First-principles data

With PET-OMAD-S+D3(BJ) (machine-learned potential), we obtain for rhombohedral ordered AlSe$_{0.5}$S$_{0.5}$ [R3m] (ordering with R3m symmetry, 17% of pairs unlike) a formation energy of -0.74 eV/atom. With PBE, we obtain for C40 VSi2 [P6222] a formation energy of -0.49 eV/atom. In the lab, VSi2 (P6222) shows a formation enthalpy of -30 kcal/mol (298 K). Calculations on trigonal K2 Na1 Nb3 O9 [P3m1] with PBEsol yield a formation energy of -2.66 eV/atom. Calculations on cubic rubidium triiodoplumbate with PET-OMat-S (machine-learned potential) yield a formation energy of -1.07 eV/atom. Calculations on trigonal Fe2 Ge2 Mn1 Ni1 [P3m1] with r2SCAN+rVV10 (remark: doubtful: it includes the strain energy of another functional's geometry) yield a formation energy of -0.10 eV/atom. Calculations on orthorhombic Fe2 Ni1 [Cmcm] with PBE yield a formation energy of 0.01 eV/atom. With r2SCAN, we obtain for monoclinic Cd5 S5 Se1 Zn1 [P2] a formation energy of -0.81 eV/atom. Calculations on trigonal Ge1 Pd6 Si2 [P3] with PBEsol yield a formation energy of -0.69 eV/atom. Calculations on orthorhombic Fe1 Ge1 Sn1 [Ima2] (spin-polarized, FM) with LDA yield a formation energy of 0.04 eV/atom. Calculations on hexagonal ordered W$_{0.5}$Mo$_{0.5}$N [P6$_3$/mmc] with vdW-DF-cx (remark: doubtful: it includes the strain energy of another functional's geometry) yield a formation energy of -0.77 eV/atom. With PBEsol, we obtain for TiGe2 [I4/mmm] (remark: doubtful: it includes the strain energy of another functional's geometry) a formation energy of -0.34 eV/atom. With PBEsol, we obtain for PbSrTi2O6 [Fm-3m] a formation energy of -2.83 eV/atom.